Simulation summary

clean ZrN(100) surface after uptake of 7.2 H atoms/nm², 0.84 nm^2 surface supercell / r2SCAN+rVV10 (remark: a rebuilt layer, which a real surface needn't reach) / mean Bader charge per added hydrogen atom bonded to 2 Zr: -0.55 e / average H-Zr distance for added H with 2 bonded Zr neighbors: 2.095 angstrom
a rearranged form of bare monoclinic ZrO2(001), after adsorbing 8.4 HCl per nm², 1.07 nm² cell / r2SCAN+rVV10 (remark: a rebuilt layer, which a real surface needn't reach) / mean Bader charge per added chlorine atom bonded to 1 Zr: -0.65 e / average Cl-Zr distance for added Cl with 1 bonded Zr neighbors: 2.465 angstrom
initially bare tetragonal SrTiO3(001), TiO2-ended, after adsorbing 0.8 HBr per nm², 1.21 nm² cell / r2SCAN+rVV10 / mean Bader charge per added bromine atom bonded to 1 Ti: -0.59 e / average Br-Ti distance for added Br with 1 bonded Ti neighbors: 2.419 angstrom
Ge(100)-(2×1):H (one H on each dimer atom) after adsorbing 2.3 HF per nm², 1.28 nm^2 surface supercell / r2SCAN+rVV10 (remark: a rebuilt layer, which a real surface needn't reach) / mean Bader charge per added fluorine atom bonded to 1 Ge: -0.74 e / average F-Ge distance for added F with 1 bonded Ge neighbors: 1.771 angstrom